First-principles data

DFT (PBEsol) gives trigonal Cd1 O6 Se1 Ti1 in No. 149 a lowest optical phonon frequency at Γ (imaginary shown as negative) of 58.91 cm-1, a ⟨ε∞⟩ of 5.212 and a n_avg (long-wavelength limit, mean over directions) of 2.283. r2SCAN meta-GGA gives Rb2Cu2HfS4 in C222 (+3% uniaxial strain along [001], other dimensions held) a lowest optical phonon frequency at Γ (imaginary shown as negative) of 48.82 cm-1.